| Compound | Case | Functional | Remark | E_segr vs the same defect in bulk MoSi2 (<0 = bound) [eV] |
|---|---|---|---|---|
| diffusion of the pair of substitutional As and a vacancy on Si sites along the (114)[1-10] symmetric tilt grain boundary in C11b MoSi2 | - | RPBE | not checked against measurements | -2.29 |
| diffusion of the Si vacancy along the coincidence interface of tetragonal MoSi2(110) with Ti-terminated TiN(111) | 4:9 surface unit cells, twist angle 0.1°, in-plane strain in TiN of 0.9% and 0.6% | GGA-PBEsol | the same calculation in r2SCAN missed its lab check; an idealized interface | -0.93 |